Calculated properties

| crystal | symmetry | method | energy of formation [eV per atom] |
|---|---|---|---|
| Y2Ni5Cu5 | Pmmm | r²SCAN | -0.25 |
| ThOsBr (thorium osmium bromide) | P4/nmm | r2SCAN+rVV10 | -0.77 |